Calculated properties

α-cristobalite SiO2(101) with a single-silanol surface concentration of 4.9 × 10¹⁴ cm⁻², reaction O-Zr(NEtMe)3* + H → O-Zr(NEtMe)2(NMeCHMe)* + H2 (hydrogen abstraction by a radical; following O-H* + Zr(NEtMe)4 → O-Zr(NEtMe)3* + HNEtMe; the grafted Zr is bonded to one O and one OH of the surface), 1.63 nm² supercell by HSE06-D3(BJ)//r²SCAN+rVV10 (remark: the saddle may be that of another motion) => calculated transition-state bandgap of the thin slab with surface states included 3.19 eV
interstitial O near the a-HfO2/a-InGaZn4O7 interface, 0.1 Å into amorphous InGaZn4O7 from interface 2, bonded to 2 O at charge +2 and to 1 Ga + 1 Hf + 1 Zn at charge -2 by HSE06 (remark: one site in one model; the glass itself may hold the carrier; this method missed its lab check; includes rebonding) => configuration coordinate displacement ΔQ for the +2/+1 transition 10.3 amu^½ Å
bare Pt(111), N atom (in N2; bonded to N) of reacted N2O (split into N2 (on Pt) and O (on Pt)), coverage 0.94 per nm² by PBEsol ΔSCF on r²SCAN+rVV10 geometries (remark: other products may be lower) => N 1s binding energy (referenced to the Fermi level, calibrated to one measured line) 399.35 eV
α-Al2O3 (R-3c, #167), Cl_O-Cl_O pair, charge +1, spin 1/2, about C1 symmetry, nucleus: Cl with 3 Al at 2.13 to 2.28 Å, part of the defect, 2.86 Å from the atom with the most spin by HSE06 (remark: this charge is never the stable one; the isotropic part lacks core polarization; in a test radical the isotropic part was over 25% off the all-electron value) => chlorine-35 hyperfine interaction principal value closest to zero 2.12 MHz, intermediate-magnitude principal value of the ³⁵Cl hyperfine tensor 2.21 MHz, ³⁵Cl principal hyperfine coupling constant of largest magnitude 2.64 MHz
glassy Ga2O3, O atom (neighbours Ga at 1.90 Å (which has 5 O), Ga at 1.90 Å (5 O), Ga at 1.95 Å (6 O)), non-defective cell, melt-quench realization 8, spectrum broadened by 1 eV, photon energies calibrated using the experimental ZnO peak by LAK with a full core hole on r²SCAN geometries (remark: not checked against measurements; a learned potential made the glass) => O K-edge XAS peak cross-section (1st of 2 peaks) 1.12 Mb, oxygen K-edge photoabsorption cross section at peak 2 of 2 0.83 Mb
hydroxylated bixbyite In2O3(111), with 3.4 bridging OH per nm², Br atom (bonded to In of the surface; accepting an H bond from O) of reacted HBr (split into Br (on In) and H (on O)), coverage 0.56 per nm² by PBEsol ΔSCF on r²SCAN+rVV10 geometries (remark: not checked against measurements; other products may be lower) => Br 3d5/2 core-electron binding energy shift (ΔCEBE) relative to Br bound to H in an isolated HBr molecule -4.31 eV
Sc/Cl co-substituted tetragonal Hf0.5Zr0.5O2 of space group P42/nmc, with Sc on 6.25% of cation sites and Cl on 3.12% of anion sites, fully relaxed Hf15Zr15Sc2O62Cl2 supercell, one special quasi-random structure by HSE06 on r²SCAN+rVV10 geometries (remark: not checked against measurements; the tetragonal cell is distorted, and is tetragonal only on average) => calculated band gap Eg (counting any defect levels) 5.31 eV
sinoite (Si2N2O), F_O-P_Si pair, charge +1, spin 1/2, about C1 symmetry, nucleus: P with 3 N at 1.64 to 1.65 Å, part of the defect and with the most spin by r²SCAN on HSE06 geometries => local spin population from Voronoi analysis 0.527 electrons
missing O atom near the interface of Al-doped HfO2/SiO2 on an Si(001) substrate, 0.8 Å into the amorphous SiO2 from interface 2, the first interface of SiO2 with HfO2, total charge 0, reaction: Si-Si + H2 → Si-H + H-Si by HSE06 (remark: one path at one site in one model; an end point may not be fully relaxed; may include a change elsewhere in the stack; not checked against measurements) => initial-state energy relative to the isolated neutral site and gas-phase H2 0.19 eV
Ru(0001), with a quarter layer of O in hcp hollows (2×2), surface Ru atom (bonded to 9 Ru, and to O of the adsorbate; 1.2 Å below the adsorbate-free surface's top heavy atom) beside intact adsorbed SiMe3(OH), coverage 0.99 per nm² by RPBE ΔSCF on r²SCAN+rVV10 geometries (remark: its lab check passed, but had no case like this) => Ru 3d5/2 binding energy (referenced to the Fermi level, calibrated to one measured line) 279.71 eV, binding energy offset of the ruthenium 3d5/2 photoemission peak from the substrate's own peak -0.28 eV
AlN, O_N-H_i pair, total magnetic moment 1 μB for q = +1 and 0 μB for q = 0 by HSE06 (remark: one charge is never the lowest (negative U)) => (+/0) thermodynamic transition level above the valence band edge 1.48 eV, (+/0) thermodynamic transition level below the conduction band edge 4.11 eV
GaN, Mn_Ga-S_N pair, charge 0, spin 5/2, about Cs symmetry, nucleus: Ga with 3 N at 1.91 to 1.92 Å and 1 S at 2.23 Å, 3.72 Å from the atom with the most spin, mean of 2 alike by DD-PBE0 on HSE06 geometries => ⁶⁹Ga quadrupole coupling constant 34.1 MHz, local spin population from Voronoi analysis 0.008 electrons
amorphous Ga-Zn-O with Ga:Zn = 1:1, O atom (neighbours Ga at 1.80 Å (which has 4 O), Ga at 1.88 Å (4 O), Zn at 1.95 Å (5 O)), non-defective cell, melt-quench realization 4, spectrum broadened by 1 eV, photon energies calibrated using the experimental ZnO peak by r²SCAN with half a core hole (remark: not checked against measurements; a learned potential made the glass) => O K-edge XAS peak cross-section (1st of 4 peaks) 1.05 Mb, oxygen K-edge photoabsorption cross section at peak 2 of 4 1.24 Mb, oxygen K-edge X-ray absorption cross section at peak 3 of 4 0.97 Mb, σ_peak (O K-edge, peak 4 of 4) 0.63 Mb
rutile TiO2, Al_Ti, total magnetic moment 2 μB for q = +1 and 1 μB for q = 0 by DD-r²SCAN (remark: depends on the cell's size; the host also self-traps holes; such values missed their lab check) => vertical excitation energy from the VBM to the defect level, initial charge state +1 1.81 eV
reactant complex of the gas-phase reaction Mo(MeCp)(CO)(NO) + C6H5OH → MoH(OC6H5)(MeCp)(CO)(NO), singlet; second reactant: a molecular model of a phenolic hydroxyl; surface modeled: an oxidised carbon mask, or a resist by ωB97X-D3(BJ) => interatomic distance R(H-O) for the bond cleaved during the reaction 0.97 angstrom, Mayer bond order of the reaction's scissile H–O bond 0.95, d(Mo–H) for the bond formed by the reaction 3.89 angstrom, Mo–H Mayer BO (bond made in the reaction) 0.00, d(Mo–O) for the bond formed by the reaction 4.01 angstrom, Mo–O Mayer BO (bond made in the reaction) 0.00
wurtzite GaN (0001) slab model (space group P63mc, 7 cation layers, no substrate), 2×2 cell, 3 pairs of OH⁻ (+ face) and H⁺ (− face), 1 Ga → Y per 35 Å² cell, dopants in the outermost cation plane at the + face by PBEsol on r²SCAN+rVV10 geometries (remark: the same calculation in r2SCAN+rVV10 missed its lab check) => Y seg. energy vs. mid-slab position (favourable when negative) -3.336 eV per Y
rutile GeO2, Ni_Ge, charge -1, spin 1/2, about D2h symmetry, nucleus: Ge with 6 O at 1.87 to 1.94 Å, 3.4 Å from the atom with the most spin, mean of 4 alike by PBEsol on HSE06 geometries (remark: the isotropic part lacks core polarization) => isotropic component of the germanium-73 hyperfine tensor -0.84 MHz, b(⁷³Ge) (hyperfine tensor with A∥ = a + 2b) -0.08 MHz
cubic SrF2 (Fm-3m, #225), CaF2-type by r2SCAN => q_Bader(Sr), 8-fold F-coordinated site 1.72 e, Bader net atomic charge on F with 4 Sr and 6 F nearest neighbours -0.86 e
zinc-blende ZnSe (F-43m), interstitial Au by HSE06 => nearest-neighbour Au–Se distance, charge state +1 2.42 angstrom
β-Si3N4, Ag_Si, charge -2, spin 1/2, about Cs symmetry, nucleus: Si with 4 N at 1.66 to 1.75 Å, 3.13 Å from the atom with the most spin by HSE06 (remark: the isotropic part lacks core polarization) => ²⁹Si A-tensor principal component of least magnitude 10.4 MHz, median-magnitude eigenvalue of A(²⁹Si) 14.2 MHz, ²⁹Si HF tensor principal value Aii (largest in magnitude) 14.8 MHz
bare Ni(111), ordered monolayer of the amine C8H19N (R-NH2 → RNH2*, R = octyl) by optB88-vdW on rev-vdW-DF2 geometries (remark: not checked against measurements; a small difference, which magnifies errors; at one density or more, not every molecule is bonded to the surface) => differential reaction energy per molecule from 4.81 to 5.50 molecules/nm² (negative = favorable) -1.4 eV
Ti2N (P42/mnm), V migration by the vacancy mechanism, on Ti's site, paired with a vacancy of Ti by r2SCAN (remark: not checked against measurements) => solute–vacancy binding enthalpy at 0 K (positive when the pair is bound) 0.15 eV
HCOOH* → COOH* + H* on acac-precovered Mo(110) (2.3 acac/nm²), 1.75 nm² cell, acac: acetylacetonate by optB88-vdW//rev-vdW-DF2 (remark: the same calculation in rev-vdW-DF2 missed its lab check on clean surfaces' barriers; the layer has a lower arrangement that the search missed; the saddle is mainly another motion than the bond's breaking; the clean surface's cell may differ in width) => difference in gas-referenced transition-state energy between the covered and clean surfaces (covered − clean) 0.20 eV
otherwise H-terminated Ge(001)-(2×1), reaction SiH2CH3* + H* → SiH2* + CH4(g) (elimination from an adsorbed fragment; the group's CH3 leaves with the other site's H) at the two atoms of one dimer (Ge-SiH2CH3 and Ge-H), 2.56 nm² surface cell by ωB97M-V//r²SCAN+rVV10 (remark: not checked against measurements) => barrier height with respect to the start of the path 2.78 eV
zinc-blende GaP (F-43m), As on Ga's site, charge -1, spin 1/2, about C3v symmetry, nucleus: As with 3 P at 2.40 to 2.42 Å, part of the defect and with the most spin by r²SCAN on HSE06 geometries (remark: the isotropic part lacks core polarization; in a test radical the isotropic part was over 25% off the all-electron value) => ⁷⁵As isotropic hyperfine coupling constant a_iso 1473 MHz, ⁷⁵As anisotropic HFCC (A∥ − A_iso)/2 113 MHz
SiC (P63mc), Sc on Si's site at the threading edge (a-type) dislocation, 4H polytype, Burgers vector 1/3⟨11-20⟩, line along [0001], glide plane (1-100), lowest core structure found, one defect per 10.1 Å of line by r2SCAN (remark: this method missed its lab check in Si; may not be converged with the cell's size; a better reconstructed core would probably bind less) => binding energy to the dislocation in charge state -1 (positive = attractive) 4.04 eV, binding energy to the dislocation in charge state 0 (positive = attractive) 4.58 eV
amorphous In-Ga-O with In:Ga = 3:1, H atom (neighbours In at 1.81 Å (which has 5 O), In at 1.92 Å (5 O); nearest O at 2.60 and 2.61 Å; H at 2.06 Å) at an O vacancy holding two H (charge 0; as two H on metals; the missing O was bonded to 4 In; nearest metals In at 2.2 Å, In at 2.2 Å, In at 2.2 Å, In at 2.4 Å and In at 3.7 Å) by r2SCAN (remark: such values missed their lab check, which had only other elements; a learned potential made the glass) => electric quadrupole coupling constant C_Q of the ²H nucleus 0.055 MHz, asymmetry parameter of the nuclear quadrupole interaction 0.51
SiH4* on Si-terminated HfSi(210) (cell axes b < c < a) by rev-vdW-DF2 (remark: this method missed its lab check on binding energies) => G_ads (harmonic), 10 Pa, 200 °C -0.03 eV, G_ads (harmonic), 10 Pa, 300 °C 0.21 eV, G_ads (harmonic), 10 Pa, 400 °C 0.45 eV
t-ZrO2:Ga (P42/nmc) with 12.5% Ga on the cation sublattice and 3.12% charge-compensating V_O on the O sublattice, in-plane lattice fixed to the polar phase's (111) plane at +2% biaxial strain, most stable orientation of this phase, one Zr28Ga4O62 special quasirandom structure by PBEsol (remark: the same calculation in r2SCAN+rVV10 missed its lab check; the polar phase is strongly distorted; the tetragonal cell is distorted, and is tetragonal only on average) => energy above the polar Pca2_1 film -27.3 meV per formula unit
monoclinic HfO2 (P21/c), C on O's site next to In on Hf's site, charge 0, spin 1/2, on the O site with 3 Hf at a mean 2.08 Å, about C1 symmetry, nucleus: Hf with 7 O at 2.04 to 2.26 Å, 3.02 Å from the atom with the most spin by r²SCAN on HSE06 geometries => local spin population from Voronoi analysis 0.011 electrons
reaction Ir(C2H4)2(acac)(g) + 2 N2H4(g) → Ir(s) + 3/2 C2H4(g) + 4 HCN(g) + 2 CO(g) + 13/2 H2(g), acac: acetylacetonate by rev-vdW-DF2 (remark: this method missed its lab check, putting depositions too far uphill) => ΔE_rxn (electronic) 7.57 eV, ΔG at 200 °C with each gas at 1 bar -1.75 eV, ΔG at 300 °C with each gas at 1 bar -3.30 eV, ΔG at 400 °C with each gas at 1 bar -4.87 eV
gaseous YH(OiPr)2, name: hydridodiisopropoxoyttrium by ωB97X-D3(BJ) => q_Hirshfeld(Y) 0.86 e, Hirshfeld charge on the terminal H atom bonded to the central Y -0.28 e, Hirshfeld charge on each isopropoxo ligand -0.29 e